Computed values

compound, symmetry, system, method, remark, result
α-quartz SiO2, P3221, "F–vacancy defect pair (FO–VO), spin state with total moment 1 μB for defect charge 0 and 0 μB for defect charge -1, metastable form of the defect at charge 0", DD-r²SCAN, "it has rearranged away from the named sites; one vibration describes it poorly; such barriers missed their lab check, and real ones can be far lower", "classical e⁻ capture barrier (CCD curve crossing, q_initial = 0) 0.21 eV; Eb (Marcus), electron capture, q = 0 0.10 eV; ΔEb for h⁺ capture (Marcus), initial charge state -1 0.76 eV"
GaN, -, "Ge–N defect pair (Ge(Ga)–N(i)), M_tot = 1 μ_B at q = +1, M_tot = 0 μ_B at q = 0", HSE06, "the carrier changes its orbital on the way; from an extrapolated curve; such barriers missed their lab check, and real ones can be far lower", "height of the crossing point above the initial-state minimum in the configuration coordinate diagram, hole capture at q = 0 0.27 eV"